DFT results

low-cristobalite SiO<sub>2</sub>(101) carrying 4.9 single silanol (≡Si–OH) sites per nm², etch step (*CH2)SiF2(CH3) + HF(g) + NH3(g) → *CH3 + NH3(g) + SiF3(CH3)(g) (HF breaking the last Si-C back bond, with NH3 as the proton's relay), supercell cross-section 1.63 nm² / r2SCAN+rVV10 (remark: a lower adsorbed state, with the proton already passed, may exist) / ΔE<sub>ZPE</sub> (coadsorption of both molecules, before reaction): 0.16 eV